First-principles data

a-SiO2 (4.1 OH/nm²), Zr atom (in C5H5Zr; bonded to 5 C, and to 3 O of the surface) of the adsorbed product of the step O-H* + (O)2Zr(C5H5)(NMe2)* → (O)3Zr(C5H5)* + HNMe2 (earlier: ZrCp(NMe2)3 binds at O-H and loses NMe2 as HNMe2, then the grafted group loses NMe2 as HNMe2 to another O-H), surface coverage 0.69 nm⁻² by r2SCAN+rVV10 (remark: one small patch, and a learned potential made the glass; the surface is metastable, as it has a lower form; the product may have lower forms) → shortest Zr-C bond distance 2.51 Å, Zr-C bond length (max) 2.53 Å, shortest Zr–O_surf bond distance 2.00 Å, length of the longest bond from zirconium to surface oxygen 2.03 Å, height h above the top non-H atom of the adsorbate-free slab 0.0 Å